Calculated properties

CsCl-type RuAl, point defect Y<sub>Ru</sub>, 1 of 16 replaced / PBEsol / energy of substitution 1.49 eV